IrB in P-6m2 was studied in r²SCAN, where its formation energy equals -0.21 eV per atom.
Within r²SCAN, triclinic LiHg₁₀Zn₆RuO₁₈ in No. 1 is found to have a formation energy of -0.82 eV per atom.
monoclinic Rb₃CuF₆ in No. 14 was studied in r²SCAN, where its formation energy equals -2.55 eV per atom.
Within r²SCAN, monoclinic Ba₃YPd₄ in No. 11 is found to have a formation energy of -0.62 eV per atom.
Within r²SCAN, norbergite-type Al₃BO₆ is found to have a formation energy of -3.13 eV per atom.
Within r2SCAN+rVV10, La2Bi4O9 in C2 is found to have a formation energy of -2.14 eV per atom.
CuNb7S16 in P2/c was studied in r2SCAN+rVV10, where its formation energy equals -1.06 eV per atom.
cubic Ta₄C₃N in No. 221 was studied in r²SCAN, where its formation energy equals -0.77 eV per atom.
MgZnSn2As4 in I-4 was studied in r²SCAN, where its formation energy equals -0.33 eV per atom.
tetragonal Mg₃WO₆ in No. 139 was studied in r2SCAN+rVV10, where its formation energy equals -2.63 eV per atom.
Ac2Te3 in Pnma was studied in r2SCAN+rVV10, where its formation energy equals -1.92 eV per atom.
cubic PdInSn in No. 216 was studied in r²SCAN, where its formation energy equals -0.44 eV per atom.
orthorhombic NbNi₂Cu₂ in No. 63 was studied in r2SCAN-L, where its formation energy equals -0.08 eV per atom.
Within r²SCAN, tetragonal Zr₂WCd₂ in No. 139 is found to have a formation energy of -0.02 eV per atom.
Within r²SCAN, monoclinic Ti₆ON₅ in No. 12 is found to have a formation energy of -2.09 eV per atom.
Li5Te2Br in Imm2 was studied in r²SCAN, where its formation energy equals -1.28 eV per atom.
trechmannite (AgAsS₂) was studied in r2SCAN+rVV10, where its formation energy equals -0.07 eV per atom.
Within r²SCAN, orthorhombic CaInGaO₄ in No. 62 is found to have a formation energy of -2.34 eV per atom.
Within r²SCAN, tetragonal BaZnSe₂ in No. 122 is found to have a formation energy of -1.52 eV per atom.
tetragonal Ba₂Ta₇O₈NS in No. 129 was studied in r²SCAN, where its formation energy equals -2.35 eV per atom.
Within r2SCAN+rVV10, hexagonal Sc₂SbTe in No. 194 is found to have a formation energy of -1.29 eV per atom.
Within GGA-PBEsol, orthorhombic Nb₂SiB₂ in No. 59 is found to have a formation energy of -0.75 eV per atom.
tetragonal K₂Zn(N₃)N in No. 123 was studied in r2SCAN+rVV10, where its formation energy equals -0.08 eV per atom.
Within r²SCAN, spinel ZnRh₂O₄ is found to have a formation energy of -1.15 eV per atom.